Calculated properties

When ordered Ba0.5Sr0.5Al2S4 (#21) (-1% biaxial strain in the (100) plane) is calculated with DFT (PBEsol), the volume is 23.6 Å³ per atom.

When ZnInAsSe (#160) is calculated with SevenNet-0 (machine-learned potential) (remark: without LO-TO splitting), the highest zone-center phonon frequency is 197 cm⁻¹.

We ran DFT (PBEsol) on BaLaNiRuO6 (#82) (remark: doubtful: a missing or small moment may come from starting with too little spin, or none) and found that its net magnetic moment is 0.17 μB per atom.

When SnGeS3 (#162) is calculated with r²SCAN+rVV10, the reflectance at 589 nm is 27.75 %, the refractive index at 589 nm is 3.129, the extinction coefficient at 589 nm is 0.524, the refractive index at 193 nm is 1.925 and the extinction coefficient at 193 nm is 2.312.